Calculations on Se_As in AgIn3As2S2 (P-4m2, tetragonal) (site fraction 1/8) with TM (remark: doubtful: it includes the strain energy of another functional's geometry) yield a substitution energy of -0.01 eV. Calculations on Sc2FeCo3 (R-3m, rhombohedral) with r2SCAN meta-GGA yield a DOS near EF (about ±0.4 eV) of 0.693 states/eV per atom, a spin polarisation near the Fermi level of -43.69 % and a maximum local spin moment of 2.601 Bohr magnetons. Calculations on Re_Ga in α-Ga2O3 (site fraction 1/16) with rMS-RPBEl yield a calculated HOMO-LUMO gap of 0.000 eV. With r2SCAN+SOC, we obtain for Hf2MoSi2 (P4/mbm, tetragonal) an atomic volume of 16.6 Å3/atom. Calculations on In4Hf2SnO12 (P1, triclinic) with DSH yield a calculated band gap of 4.59 eV. Calculations on Si_Pt (site 2 of 2) in D024 TiPt3 (site fraction 1/24) with HSE06 hybrid DFT yield a substitution energy of 0.78 eV. Calculations on PtPd2Al (I4/mcm, tetragonal) with PET-OMAD-S (machine-learned potential) yield a C44 of 79.34 GPa, a Poisson's ratio νH in the Hill approximation of 0.378, a longitudinal sound speed in the polycrystalline material of 4.525 km s⁻¹, an isotropic aggregate VS of 2.003 km s⁻¹ and a θD^el of 277.2 K. Calculations on the (11-20) facet of Y3Sc2 (R-3m, rhombohedral) (3.4 Å thick) with WC (remark: doubtful: it includes the strain energy of another functional's geometry) yield a surface energy per unit area of 1.44 J m⁻².